The (10-10) surface of ZrSiC2 (space group P63mc) (5.7 Å film) was studied in PBEsol, where its ionization energy equals 3.04 eV.
Within HSE06, a sheet of GeAsSe is found to have an ionization energy of 6.22 eV.